carborundum in F-43m, no. 216, Fe substituting for Si at the C core of the Lomer edge dislocation, Burgers vector 1/2⟨110⟩, line along ⟨110⟩, glide plane (001), core structure: 5/7 ring, one defect per 12.3 Å of line by HSE06 on r²SCAN geometries (remark: not checked against measurements; the crystal between the cell's cores is strongly sheared) → thermodynamically stable defect charge state at the core, midgap Fermi level -1 e, most stable charge state in the bulk with the Fermi level at mid-gap -1 e, Fermi level above the bulk VBM at which the defect at the core changes between charge states +1 and -1 0.67 eV, bulk defect level (+2/+1) above E_v 0.12 eV, bulk defect level (+1/0) above E_v 0.57 eV, bulk defect level (0/-1) above E_v 0.97 eV
monoclinic hafnium(IV) oxide, O vacancy neighboring a S substitutional on O, charge -1, spin 1/2, on the O site with 3 Hf at a mean 2.08 Å and the O site with 3 Hf at a mean 2.08 Å, about C1 symmetry, nucleus: Hf with 7 O at 2.05 to 2.24 Å, 3.38 Å from the atom with the most spin by DD-PBE0 on HSE06 geometries (remark: hardly checked against measurements for such a metal; this charge is never the stable one; the orbital term is left out, and may be large; the isotropic part lacks core polarization) → A_iso(¹⁷⁷Hf) 15.0 MHz, axial part (A∥ − A_iso)/2 of the ¹⁷⁷Hf hyperfine tensor 0.52 MHz
ordered Mg0.5Zn0.5O in Pmc21, no. 26, C substitutional on O, an ordered alloy, on the 2a site with 2 Mg + 2 Zn neighbours at a mean 1.98 Å by DFT-r2SCAN (remark: the spin is unsure) → no. of unpaired electrons for defect charge +6 0.0, no. of unpaired electrons for defect charge +4 0.0, no. of unpaired electrons for defect charge +3 1, no. of unpaired electrons for defect charge +2 0.0, no. of unpaired electrons for defect charge 0 2, no. of unpaired electrons for defect charge -1 1
molybdenum monophosphide in P-6m2, no. 187, free-standing (11-20) nanofilm (thickness 1.13 nm), 7 atomic layers, with 5.6 O atoms/nm² adsorbed in an ordered layer on the top face, 300 K, current along [1-100] by PBEsol + non-self-consistent spin-orbit coupling on rescaled r²SCAN geometries (remark: not checked against measurements; functionals differ widely on its moments; run without spin, though it may be magnetic) → ballistic Landauer conductance per unit width at μ − E_F = -0.2 eV 4.50 G₀/nm, ballistic Landauer conductance per unit width at μ − E_F = -0.1 eV 4.08 G₀/nm, ballistic Landauer conductance per unit width at μ − E_F = +0.1 eV 3.87 G₀/nm, ballistic Landauer conductance per unit width at μ − E_F = +0.2 eV 3.63 G₀/nm
gas-phase dissociative ionization e⁻ + YCl2(NMe2) → YCl(NMe2)⁺ + Cl + 2 e⁻ by CCSD(T)//ωB97X-D3(BJ) (remark: not checked against measurements) → thermodynamic energy threshold E_thr at 0 K 11.18 eV
monoclinic zirconium(IV) oxide, Ge substitutional on Zr neighboring a Cl substitutional on O, charge 0, spin 1/2, on the O site with 3 Zr at a mean 2.09 Å, about C1 symmetry, nucleus: Ge with 4 O at 1.82 to 2.16 Å and 1 Cl at 2.43 Å, part of the defect and with the most spin by DFT-HSE06 (remark: this charge is never the stable one; the sign means little, as η is near 1) → ⁷³Ge quadrupolar coupling constant -31.8 MHz, EFG asymmetry (V_xx − V_yy)/V_zz 0.93
YAG (Y3Al5O12) in Ia-3d, interstitial Fe by r²SCAN with HSE06 band edges (remark: a lower state may be missing; an unsure finite-size correction; such peaks were too low in GaN) → luminescence peak if a centre of charge +3 captures an electron radiatively 2.98 eV
outward diffusion of F at the Si-terminated tetragonal MoSi2(112) surface, the most weakly bound atom of an adsorbed layer of 9.7 F atoms/nm² (8 per cell), with the others left on the surface, from its most stable site 2.15 to 4.3 Å deep to that up to 2.15 Å deep by r²SCAN+rVV10 + harmonic transition-state theory on rescaled rev-vdW-DF2 geometries and vibrations (remark: not checked against measurements; a whole plane shifted sideways, so it may depend on the slab's size; a lower route may have been missed) → common logarithm of the first-order rate constant (s⁻¹) at 200 °C 6.7, common logarithm of the first-order rate constant (s⁻¹) at 300 °C 7.8, common logarithm of the first-order rate constant (s⁻¹) at 400 °C 8.6